Formula & Symmetry & Method & Magnetic moment [μB/atom] \\
\hline
CaCu2Ga & P6_3/mmc, No. 194 & DFT-r2SCAN & 0.0 \\
NiCl2 & Pnnm & r2SCAN+U & 0.0 \\